First-principles data

When the (110) facet of tetragonal LaPtGe (space group I41md) (4.5-Å-thick slab) is calculated with DFT (PBEsol), the surface energy σ is 1.1 J/m^2.